When Ir on Al's site in α-Al2O3 in R-3c (charge +3, spin 3/2, about C3 symmetry, nucleus: O with 1 Ir at 1.87 Å and 3 Al at 1.93 to 2.12 Å, 1.87 Å from the atom with the most spin, mean of 3 alike) is calculated with r2SCAN on HSE06 geometries (remark: in a test radical the isotropic part was over 25% off the all-electron value), the ¹⁷O Fermi contact term is -12.7 MHz and the anisotropic ¹⁷O hyperfine coupling constant b (A∥ = a + 2b) is 7.90 MHz.

We ran DD-PBE0 on HSE06 geometries on the Ba–C complex (Ba_Hf–C_O) in monoclinic HfO2 (charge +1, spin 1/2, on the O site with 3 Hf at a mean 2.08 Å, about C1 symmetry, nucleus: O with 4 Hf at 2.09 to 2.25 Å, 2.62 Å from the atom with the most spin) (remark: this charge is never the stable one) and found that its ¹⁷O Fermi contact term is -12.3 MHz, its anisotropic ¹⁷O hyperfine coupling constant b (A∥ = a + 2b) is -3.09 MHz, its ¹⁷O quadrupolar coupling constant C_Q is -1.06 MHz and its Voronoi spin population of the atom is 0.022 electrons.

When the N–Sr complex (N_O–Sr_Zr) in m-ZrO2 (charge +2, spin 1/2, on the O site with 3 Zr at a mean 2.09 Å, about C1 symmetry, nucleus: O with 1 N at 1.34 Å and 3 Zr at 2.29 to 2.61 Å, 1.34 Å from the atom with the most spin) is calculated with HSE, the ¹⁷O Fermi contact term is -22.7 MHz, the anisotropic ¹⁷O hyperfine coupling constant b (A∥ = a + 2b) is -33.2 MHz, the ¹⁷O quadrupolar coupling constant C_Q is -11.4 MHz, the η_EFG is 0.23, the Voronoi spin population of the atom is 0.175 electrons and the net s-electron spin within the atom's projector augmented-wave sphere is 0.003 electrons.